Simulation summary

When an O atom (bonded to 2 Si at 1.59 to 1.61 Å with an angle of 134°; 5.6 Å into the amorphous SiO2 from the interface) in a stack of a-SiO2/a-InGaZnO4 stack is calculated with PBEsol ΔSCF on HSE06 geometries (remark: atoms' shifts narrowly missed their lab check; one small model of the interface; includes this model's interface dipole), the core-level O 1s binding-energy shift (relative to the mean line inside the amorphous InGaZnO4) is 1.41 eV, the initial-state part of the O 1s shift (relative to the mean line inside the amorphous InGaZnO4) is -0.56 eV and the final-state (screening) part of the O 1s shift (relative to the mean line inside the amorphous InGaZnO4) is 1.97 eV. When an O atom (neighbours Zn at 1.95 Å (which has 4 O), Zn at 2.03 Å (4 O), Zn at 2.10 Å (4 O), In at 2.12 Å (4 O); 2.12 Å from the defect) at an O vacancy (charge +2; the missing O was bonded to 2 In and 2 Zn; nearest metals Zn at 2.0 Å, Zn at 2.4 Å, In at 2.4 Å, In at 2.7 Å and Zn at 3.0 Å) in amorphous InGaZnO_x (In/Ga/Zn molar ratio 5/1/6) is calculated with r2SCAN ΔSCF (remark: not checked against measurements; a learned potential made the glass; without the cell's charged background, about 0.2 eV higher per unit of positive charge), the core-level O 1s binding-energy shift (relative to its element's mean in the defect-free film) is 0.36 eV. When an O atom (bonded to 1 H at 0.99 Å, 1 Ga at 1.90 Å and 1 Zn at 1.99 Å; bonded to the added H; 2.2 Å into the amorphous InGaZnO4 from the interface) at a Ga vacancy with added 2 H (charge +1; 2.0 Å into the amorphous InGaZnO4 from the interface) in a stack of a-Al2O3/a-InGaZnO4 stack is calculated with PBEsol ΔSCF on HSE06 geometries (remark: atoms' shifts narrowly missed their lab check; one small model of the interface; includes a wider rearrangement of the stack; a lower structure may be missing), the core-level O 1s binding-energy shift (relative to the same atom without the defect) is 1.69 eV, the initial-state part of the O 1s shift (relative to the same atom without the defect) is 0.98 eV and the final-state (screening) part of the O 1s shift (relative to the same atom without the defect) is 0.71 eV. When a substitutional Al impurity at the Zn site in InGaZnO4 (IGZO) (space group P2/m, #10) (Ga and Zn ordered in rows, charge +1, atom: O with 1 Al at 1.83 Å and 2 Ga at 1.96 to 1.97 Å, 1.8 Å from the defect) is calculated with r2SCAN ΔSCF (remark: such values missed their lab check), the core-level O 1s binding-energy shift (relative to the same site in the perfect crystal) is 0.77 eV, the core-level O 1s binding-energy shift (relative to the mean over O's sites in the perfect crystal) is 1.04 eV, the initial-state part of the O 1s shift (relative to the same site in the perfect crystal) is 0.59 eV and the final-state (screening) part of the O 1s shift (relative to the same site in the perfect crystal) is 0.18 eV. We ran HSE06 ΔSCF on an O atom (bonded to 1 Si at 1.53 Å; 0.0 Å from the defect's centre; 3.6 Å into the amorphous SiO2 from the interface) at an O dangling bond (backed by one Si) (charge -1; 3.6 Å into the amorphous SiO2 from the interface) in a stack of SiO2 on (110) silicon (model 2) (remark: atoms' shifts narrowly missed their lab check; one small model of the interface) and found that its core-level O 1s binding-energy shift (relative to the same atom without the defect) is -5.15 eV. We ran PBEsol ΔSCF on HSE06 geometries on an O atom (bonded to 3 Ga at 1.83 to 1.95 Å; 2.9 Å from the defect's centre; 3.5 Å into the β-Ga2O3 from the interface) at an O vacancy with added H (charge +1; 1.0 Å into the β-Ga2O3 from the interface) in a stack of amorphous-Al2O3/β-Ga2O3(-201) stack (remark: atoms' shifts narrowly missed their lab check; one small model of the interface; the glass has partly ordered) and found that its core-level O 1s binding-energy shift (relative to the mean line inside the β-Ga2O3 without the defect) is 0.53 eV, its initial-state part of the O 1s shift (relative to the mean line inside the β-Ga2O3 without the defect) is 0.26 eV and its final-state (screening) part of the O 1s shift (relative to the mean line inside the β-Ga2O3 without the defect) is 0.27 eV. We ran RPBE ΔSCF on r2SCAN+rVV10 geometries on an O atom (bonded to H and C, and to Ti of the surface; donating an H bond to N) of intact adsorbed EtOH on clean TiN(100) slab (adsorbed at a surface density of 0.86 × 10¹⁴ per cm²) (remark: not checked against measurements; the hole is probably overscreened in this small cell) and found that its core-level O 1s binding-energy shift (relative to O bonded to H and C in gaseous EtOH, after adding the adsorbate-free surface's work function) is -1.98 eV. When an O atom (bonded to 2 Si at 1.62 to 1.63 Å with an angle of 143°; 5.2 Å from the defect's centre; 4.5 Å into the amorphous SiO2 from the interface) at an O vacancy (charge 0; 4.6 Å into the amorphous SiO2 from the interface) in a stack of o-Hf0.5Zr0.5O2(100) on a-SiO2 is calculated with HSE06 ΔSCF (remark: atoms' shifts narrowly missed their lab check; one small model of the interface; the alloy is an ordered stand-in), the core-level O 1s binding-energy shift (relative to the same atom without the defect) is -0.03 eV. When an O atom (bonded to 3 Ru of the surface) of the adsorbed product of the step RuO4 → RuO3* + O* on clean Ru(0001) (adsorbed at a surface density of 0.99 × 10¹⁴ per cm²) is calculated with r2SCAN ΔSCF on r2SCAN+rVV10 geometries (remark: not checked against measurements; the product may have lower forms), the core-level O 1s binding-energy shift (relative to O bonded to Ru in gaseous RuO4, after adding the adsorbate-free surface's work function) is -3.99 eV, the initial-state part of the O 1s shift (relative to O bonded to Ru in gaseous RuO4, after adding the adsorbate-free surface's work function) is -0.65 eV and the final-state (screening) part of the O 1s shift (relative to O bonded to Ru in gaseous RuO4, after adding the adsorbate-free surface's work function) is -3.34 eV. When an O atom (neighbours Ga at 1.89 Å (which has 4 O), In at 2.12 Å (6 O), In at 2.31 Å (5 O)) in amorphous InGaZnO_x (In/Ga/Zn molar ratio 2/2/1) (defect-free, melt-quenched sample 1) is calculated with HSE06 ΔSCF on r2SCAN geometries (remark: not checked against measurements; a learned potential made the glass), the core-level O 1s binding-energy shift (relative to its element's mean in the defect-free film) is 0.33 eV. We ran PBEsol ΔSCF on HSE06 geometries on an O atom (bonded to 2 Si at 1.62 Å with an angle of 142°; 5.5 Å into the amorphous SiO2 from the interface) in a stack of SiO2 on strain-relaxed Si0.75Ge0.25(001) (remark: atoms' shifts narrowly missed their lab check; one small model of the interface; the alloy is an ordered stand-in) and found that its core-level O 1s binding-energy shift (relative to the mean line inside the amorphous SiO2) is 0.08 eV, its initial-state part of the O 1s shift (relative to the mean line inside the amorphous SiO2) is 0.16 eV and its final-state (screening) part of the O 1s shift (relative to the mean line inside the amorphous SiO2) is -0.08 eV. When an O atom (neighbours Ga at 1.86 Å (which has 4 O), Ga at 1.94 Å (6 O), Zn at 1.98 Å (4 O), In at 2.40 Å (6 O); 3.49 Å from the defect) at interstitial H (charge -1; as H on metal; nearest metals Zn at 1.7 Å, In at 2.0 Å, Ga at 2.5 Å, Zn at 3.0 Å and In at 3.1 Å) in amorphous InGaZnO_x (In/Ga/Zn molar ratio 4/2/3) is calculated with HSE06 ΔSCF on r2SCAN geometries (remark: not checked against measurements; a learned potential made the glass; usually not the lowest form at this charge; includes a lasting rearrangement of the glass; without the cell's charged background, about 0.2 eV higher per unit of positive charge), the core-level O 1s binding-energy shift (relative to its element's mean in the defect-free film) is 0.34 eV.